Computed values

Zn2CuCaSe4 in No. 121, [110] axis strained uniaxially by +2.4% by PET-MAD-S 1.6 (machine-learned potential) => energy relative to the unstrained cell 1.274 meV/atom, uniaxial stress, positive in tension 0.693 GPa
In6N5As in P31m, -2.4% uniaxial strain along [11-20], other dimensions held by PET-OMAD-S (machine-learned potential) => energy relative to the unstrained cell 5.612 meV/atom, uniaxial stress, positive in tension -4.379 GPa
carbonyl sulphide in No. 160, (10-10)-plane biaxial strain: -1% by r2SCAN+rVV10 => energy relative to the unstrained cell 0.721 meV/atom, mean in-plane stress, positive in tension -0.300 GPa
TaVSiC3 in No. 156, [1-100] axis strained uniaxially by -0.5% by CHGNet 0.3.0 (machine-learned potential) => energy relative to the unstrained cell 0.100 meV/atom, uniaxial stress, positive in tension -0.505 GPa
Pb4Mg3S3Se4 in No. 160, strained +3.38% in shear between [11-20] and [0001] by DFT (PBEsol) => energy relative to the unstrained cell 3.662 meV/atom, shear stress 1.467 GPa
GeAs2Te4 in R-3m, -1% biaxial strain in the (0001) plane by rev-vdW-DF2 => energy relative to the unstrained cell 1.517 meV/atom, mean in-plane stress, positive in tension -0.877 GPa
HgCdS2 in No. 160, (10-10)-plane biaxial strain: -0.75% by SevenNet-l3i5 (machine-learned potential) => energy relative to the unstrained cell 0.639 meV/atom, mean in-plane stress, positive in tension -0.509 GPa
β-MoSi2 in P6222, +3% uniaxial strain along [0001] by SOGGA11 => energy relative to the unstrained cell 10.30 meV/atom, uniaxial stress, positive in tension 7.872 GPa
Co2Pt4AuCu in P4mm, -3% biaxial strain in the (110) plane by PET-OMat-S (machine-learned potential) => energy relative to the unstrained cell 18.40 meV/atom, mean in-plane stress, positive in tension -7.375 GPa
YBO2Se in No. 36, [010] axis strained uniaxially by +1.2% by r2SCAN meta-GGA => energy relative to the unstrained cell 0.429 meV/atom, uniaxial stress, positive in tension 0.755 GPa
Ti3Fe4Ga in P4/mmm, +1.5% biaxial strain in the (001) plane by TM => energy relative to the unstrained cell 6.750 meV/atom, mean in-plane stress, positive in tension 6.318 GPa
Al2PAs in No. 31, +2.4% strain along [010], no Poisson relaxation by GFN1-xTB (tight binding) => energy relative to the unstrained cell 4.355 meV/atom, uniaxial stress, positive in tension 2.662 GPa
Bi2Te3 in Fdd2, -2% biaxial strain in the (100) plane by GFN1-xTB (tight binding) (remark: doubtful: it relaxed to a cell whose proportions differ from the given one's by over 8%) => energy relative to the unstrained cell 3.612 meV/atom, mean in-plane stress, positive in tension -1.005 GPa
Zn4S2SeTe in Pm, -2.4% biaxial strain in the (001) plane, other dimensions held by Stillinger-Weber (force field) => energy relative to the unstrained cell 17.63 meV/atom, mean in-plane stress, positive in tension -5.397 GPa
BiAuTe in No. 15, (001)-plane biaxial strain: +2.4% by PET-MAD-S 1.6+D3(BJ) (machine-learned potential) (remark: doubtful: it relaxed to a cell whose proportions differ from the given one's by over 8%) => energy relative to the unstrained cell 6.912 meV/atom, mean in-plane stress, positive in tension 1.553 GPa
AuIrBa2 in No. 160, (0001)-plane biaxial strain: +1.2% by SevenNet-l3i5 (machine-learned potential) => energy relative to the unstrained cell 3.920 meV/atom, mean in-plane stress, positive in tension 1.310 GPa
GeSi2 in No. 164, (0001)-plane biaxial strain: -2.4% by DFT (PBEsol) => energy relative to the unstrained cell 16.22 meV/atom, mean in-plane stress, positive in tension -5.211 GPa
Bi2In in No. 191, [1-100] axis strained uniaxially by +1.6% by PET-OMAD-S (machine-learned potential) => energy relative to the unstrained cell 0.221 meV/atom, uniaxial stress, positive in tension 0.148 GPa
orthorhombic neodymium gallium oxide, (001)-plane biaxial strain: +2% by MACE-MPA-0 (machine-learned potential) => energy relative to the unstrained cell 7.486 meV/atom, mean in-plane stress, positive in tension 4.846 GPa
CuAuK2Se2 in No. 12, (010)-plane biaxial strain: +0.75% by MACE-MPA-0 (machine-learned potential) => energy relative to the unstrained cell 0.533 meV/atom, mean in-plane stress, positive in tension 0.344 GPa
Zr3PdNiCuAl3 in P-6, +1.5% biaxial strain in the (11-20) plane, other dimensions held by MACE-MPA-0 (machine-learned potential) => energy relative to the unstrained cell 6.096 meV/atom, mean in-plane stress, positive in tension 3.723 GPa
MnCuO2 in No. 2, (001)-plane biaxial strain: +2% by r2SCAN meta-GGA (remark: doubtful) => energy relative to the unstrained cell 5.263 meV/atom
SnGe4Se5 in Immm, +1% uniaxial strain along [001] by SOGGA11 => energy relative to the unstrained cell 0.508 meV/atom, uniaxial stress, positive in tension 0.692 GPa
Y2C3N6 in R-3c, +3.6% biaxial strain in the (0001) plane, other dimensions held by r2SCAN meta-GGA => energy relative to the unstrained cell 16.00 meV/atom, mean in-plane stress, positive in tension 4.407 GPa